| Formula | Space group | System | Theory | Remark | Result |
|---|---|---|---|---|---|
| (101̄0)-oriented Ga₄Ge₂In₃ surface | P6̄2m | 6.3 Å thick | GGA-PBEsol | - | density of states within about 0.2 eV of the Fermi level 0.298 states/eV per atom |
| (010)-oriented C₂N₂Ti₃V surface | Cm | 5.9 Å thick | r²SCAN | - | density of states within about 0.2 eV of the Fermi level 0.515 states/eV per atom |
| ErTiSi | P4/nmm | (001) surface, 7.5 Å film | GGA-PBEsol | - | density of states within about 0.2 eV of the Fermi level 3.015 states/eV per atom; spin polarisation near the Fermi level -69.02 %; largest spin moment on one atom 2.484 μB |
| (101̄1)-oriented AuNi₂Sn₄ surface | R3̄m | 3.6 Å thick | SG4 | doubtful | density of states within about 0.2 eV of the Fermi level 0.802 states/eV per atom |